Q: What does r2SCAN+rVV10 give for a Ge-for-Ga substitution in MgLaPd2Ga [#119] (1 of 5 replaced)?
A: The electronic DOS in a window of about ±0.4 eV centered on the Fermi energy is 0.566 states/eV per atom.

Q: What does HSE06 give for Co substituting for Ag (site 1 of 3) in Y3Ag4InS8 [C2/m] (1 in 8)?
A: The calculated HOMO-LUMO gap is 1.218 eV and the max. atomic spin moment ms is 1.972 μB.

Q: What does SevenNet-l3i5 (machine-learned potential) give for Co2Cu2Al [#139] (remark: doubtful: it relaxed to a cell whose proportions differ from the given one's by over 8%; without LO-TO splitting)?
A: The highest optical phonon frequency at Γ is 372 cm^-1.

Task: estimate the r²SCAN result for WMo3CrC5 [#38].
Answer: electronic DOS in a window of about ±0.4 eV centered on the Fermi energy 0.227 states/eV per atom

Task: estimate the N12 result for MnFe [#187].
Answer: electronic DOS in a window of about ±0.2 eV centered on the Fermi energy 1.261 states/eV per atom and mean Fermi velocity ⟨vF⟩ 3.402 10⁵ m/s

Q: What does HSE06 give for the (010) surface of Sc2MnNiO6 [P21/c] (10.7 Å film) (remark: not the ground state)?
A: The calculated energy band gap is 2.71 eV.

Q: What does r²SCAN give for an As-for-Te substitution (site 2 of 5) in Pb2Sn8Se5Te5 [#1] (1 of 10 replaced)?
A: The ΔE_sub is 0.37 eV.

Q: What does PBEsol+DMFT give for CrRh2 [#141]?
A: The largest lasting magnetic moment of any d shell in the paramagnetic regime is 1.437 μB, the max. d-shell μ_inst is 2.522 μB and the quasi-particle mass in units of the bare band mass is 2.215.

Q: What does LDA give for the (110) surface of UAs [Pm-3m] (14.6 Å film)?
A: The electronic DOS in a window of about ±0.2 eV centered on the Fermi energy is 2.906 states/eV per atom, the spin polarisation of the electronic states near the Fermi level is 76.13 % and the max. atomic spin moment ms is 2.368 μB.

Task: estimate the r²SCAN result for a neutral Y vacancy (next to 3 Al, 1 Ga and 7 Y) in Y8GaAl2 [#2] (periodic cell with 33 atoms).
Answer: electronic DOS in a window of about ±0.4 eV centered on the Fermi energy 0.971 states/eV per atom

Task: estimate the r²SCAN result for a Zn-for-Mg substitution in Mg2GdAg [#139] (1 of 16 replaced).
Answer: electronic DOS in a window of about ±0.4 eV centered on the Fermi energy 0.450 states/eV per atom, net magnetic moment of the simulation cell (spin only) 0.001 μB and max. atomic spin moment ms 7.451 μB

Q: What does r²SCAN give for a neutral Te antisite on the As site (site 1 of 3) in Sc6As5Te [#12] (periodic cell with 36 atoms) (remark: doubtful: the average over energy may be far from the value at the Fermi level itself, and can even change the other way)?
A: The electronic DOS in a window of about ±0.4 eV centered on the Fermi energy is 0.259 states/eV per atom.

Task: estimate the PBEsol result for a Sb-for-S substitution (site 4 of 7) in Cd4Zn3S7 [#44] (1 of 14 replaced).
Answer: ΔE_sub 2.70 eV

Task: estimate the optPBE-vdW result for a neutral Mg-on-Ni antisite in MgLaNi2Ga2 [P-3m1] (24-atom cell).
Answer: electronic DOS in a window of about ±0.4 eV centered on the Fermi energy 0.626 states/eV per atom

Q: What does r²SCAN give for MgPbTeSe [P-1]?
A: The hole effective mass (harmonic mean over directions) is 0.670 mₑ.

Q: What does MACE-MPA-0 (machine-learned potential) give for Mn4Ir2Co4NiPdGa4 [#121]?
A: The bulk elastic modulus is 180 GPa.